Computed values

r²SCAN gives Mn₄GaAlN₂ (P6̄m2) (remark: doubtful) an enthalpy of formation of -0.37 eV per atom.